Formula & Symmetry & System & Method & Result \\
\hline
NiAs-type niobium monosulfide & - & -1.5% uniaxial strain along [1-100] & HLE17 & mean density of states in a window of roughly ±0.2 eV centred on E$_F$ 0.745 states/eV per atom; average electron speed at the Fermi level 4.866 10⁵ m/s \\
Mn1 Pd4 Zr3 & P4/mmm & on the lattice of Ti3MnPd4 & PBEsol & mean density of states in a window of roughly ±0.2 eV centred on E$_F$ 0.596 states/eV per atom \\
Al5 Ir1 Ta2 & C2/m & +2.4% uniaxial strain along [010] & r2SCAN & mean density of states in a window of roughly ±0.2 eV centred on E$_F$ 0.499 states/eV per atom; E(ε) − E(0) 6.097 meV atom⁻¹; uniaxial tensile stress (negative in compression) 5.045 GPa \\
B2 Ir3 Pu1 & P6/mmm & - & MS-PBEl & mean density of states in a window of roughly ±0.2 eV centred on E$_F$ 1.040 states/eV per atom; spin polarisation in the vicinity of the Fermi level 89.17 %; largest atomic spin magnetic moment 5.207 μ_B \\
Sc2SbS & R-3m & - & PBEsol & mean density of states in a window of roughly ±0.2 eV centred on E$_F$ 0.474 states/eV per atom; average electron speed at the Fermi level 4.722 10⁵ m/s; shear modulus (VRH average) 50.54 GPa; Young's modulus (Voigt–Reuss–Hill average) 127.2 GPa; C$_{11}$ 142.6 GPa; C$_{12}$ 43.95 GPa \\
B2 cobalt monosilicide & - & -4.5% biaxial strain in the (001) plane, other dimensions held & LDA & mean density of states in a window of roughly ±0.2 eV centred on E$_F$ 0.821 states/eV per atom; average electron speed at the Fermi level 2.927 10⁵ m/s; spin polarisation in the vicinity of the Fermi level -23.25 %; largest atomic spin magnetic moment 0.224 μ_B \\
Cr1 Ga1 Ru1 & P3m1 & - & r2SCAN+SOC & mean density of states in a window of roughly ±0.2 eV centred on E$_F$ 0.545 states/eV per atom; largest atomic spin magnetic moment 3.242 μ_B; largest absolute orbital contribution to an atom's magnetic moment 0.019 μ_B \\
Ga1 O6 V2 & C2/m & - & optPBE-vdW & mean density of states in a window of roughly ±0.2 eV centred on E$_F$ 0.411 states/eV per atom; spin polarisation in the vicinity of the Fermi level 91.78 %; largest atomic spin magnetic moment 0.499 μ_B \\
Co2 Hf1 Ni1 Si5 & P3m1 & -0.8% uniaxial strain along [0001] & r2SCAN & mean density of states in a window of roughly ±0.2 eV centred on E$_F$ 0.356 states/eV per atom; E(ε) − E(0) 0.536 meV atom⁻¹; uniaxial tensile stress (negative in compression) -1.339 GPa \\
Hf2 Nb1 Se2 Te4 & P3m1 & - & r2SCAN+rVV10 & mean density of states in a window of roughly ±0.2 eV centred on E$_F$ 0.546 states/eV per atom \\
Fe4 Ga1 Ir2 Sn1 & P$\bar{4}$m2 & on the lattice of Fe4Ir2GaGe & LAK & mean density of states in a window of roughly ±0.2 eV centred on E$_F$ 0.536 states/eV per atom; spin polarisation in the vicinity of the Fermi level -42.35 %; largest atomic spin magnetic moment 3.086 μ_B \\
Ag4 Ba1 Sr2 & Immm & - & r2SCAN+SOC & mean density of states in a window of roughly ±0.2 eV centred on E$_F$ 0.474 states/eV per atom \\
Au1 Pd2 Sn1 & P4/mmm & - & r2SCAN & mean density of states in a window of roughly ±0.2 eV centred on E$_F$ 0.621 states/eV per atom \\
NaCl-type cerium nitride & - & +0.5% biaxial strain in the (111) plane & PBEsol+D3(BJ)+SOC & mean density of states in a window of roughly ±0.2 eV centred on E$_F$ 1.632 states/eV per atom; average electron speed at the Fermi level 1.744 10⁵ m/s \\
CoNi5 & C2/m & +2% biaxial strain in the (001) plane & PBEsol & mean density of states in a window of roughly ±0.2 eV centred on E$_F$ 1.354 states/eV per atom; spin polarisation in the vicinity of the Fermi level -75.96 %; largest atomic spin magnetic moment 1.743 μ_B; E(ε) − E(0) 11.34 meV atom⁻¹; mean in-plane stress (negative in compression) 8.660 GPa \\
Co2 Ru1 Ta1 & I4/mmm & - & HSE06 & mean density of states in a window of roughly ±0.2 eV centred on E$_F$ 0.467 states/eV per atom; average electron speed at the Fermi level 5.065 10⁵ m/s \\